First-principles data

compound; system; theory; remark; initial-state O 1s binding-energy shift (relative to its element's mean in the defect-free film) [eV]; initial-state O 1s binding-energy shift (relative to the same atom without the defect) [eV]
amorphous In-Ga-Zn-O (In:Ga:Zn = 5:1:6); "O atom (neighbours In at 2.06 Å (which has 6 O), In at 2.08 Å (5 O), In at 2.14 Å (6 O); 3.62 Å from the defect) at an O vacancy (charge 0; the missing O was bonded to 4 Zn; nearest metals Zn at 1.5 Å, Zn at 1.6 Å, Zn at 1.7 Å, Zn at 2.9 Å and Zn at 3.2 Å)"; DFT-r2SCAN; "not checked against measurements; a learned potential made the glass; with the core hole its sign may differ"; -0.27; -0.58
amorphous In-Ga-Zn-O (In:Ga:Zn = 1:4:1); "O atom (bonded to 2 Ga and 1 Zn; to 2 Ga and 2 Zn without the defect; 2.70 Å from the defect) at interstitial H (charge -1; as H on metal; nearest metals In at 1.9 Å, Ga at 1.9 Å, Zn at 2.6 Å, Ga at 2.8 Å and Zn at 3.1 Å)"; DFT-r2SCAN; "not checked against measurements; a learned potential made the glass; usually not the lowest form at this charge; includes a lasting rearrangement of the glass; without the cell's charged background, about 0.2 eV higher per unit of positive charge; with the core hole its sign may differ"; 0.25; -0.17
amorphous Ga-Zn-O with Ga:Zn = 2:1; "O atom (bonded to 2 Ga and 1 Zn; 3.82 Å from the defect) at an O vacancy with two H 3.4 and 5.8 Å away (charge +2; as one H on metal and a hydroxyl; the missing O was bonded to 2 Ga and 1 Zn; the metals nearest to the vacant site are Ga at 1.7 Å, Ga at 2.0 Å, Zn at 2.2 Å, Ga at 3.3 Å and Zn at 3.4 Å)"; DFT-r2SCAN; "not checked against measurements; a learned potential made the glass; includes a lasting rearrangement of the glass; without the cell's charged background, about 0.2 eV higher per unit of positive charge; with the core hole its sign may differ"; 0.17; 0.68
amorphous In-Ga-Zn-O (In:Ga:Zn = 1:3:6); "O atom (bonded to 1 In, 1 Ga and 2 Zn; 3.19 Å from the defect) at interstitial H (charge -1; as H on metal; nearest metals Zn at 1.7 Å, Zn at 1.8 Å, Zn at 1.9 Å, Zn at 2.4 Å and Ga at 3.1 Å)"; DFT-r2SCAN; "not checked against measurements; a learned potential made the glass; usually not the lowest form at this charge; includes a lasting rearrangement of the glass; without the cell's charged background, about 0.2 eV higher per unit of positive charge; with the core hole its sign may differ"; 0.49; -0.08